DFT results

## O interstitial in an amorphous HfO$_{2}$ stack between TiN(001) electrodes with 5.2 nm⁻² excess O, d = 1.5 Å from the electrode's outermost plane, interface 1, 8.6×10¹³ cm^-2
DFT (PBEsol) results
remark: one site in one model; includes another atom's leaving its site; includes a wider rearrangement of the stack; not checked against measurements
formation energy with the electron reservoir at the electrode Fermi level and O$_{2}$ molecules as the atomic reservoir: -1.51 eV

## extra Cl atom at an interstitial site in an m-ZrO$_{2}$(010) stack between TiN(001) electrodes, O-enriched by 5.5 per nm², d = 2.3 Å from the electrode's outermost plane, interface 1, 9.2×10¹³ cm^-2
DFT (r2SCAN) results
remark: one site in one model; not checked against measurements
formation energy with the electron reservoir at the electrode Fermi level and Cl$_{2}$ molecules as the atomic reservoir: 0.24 eV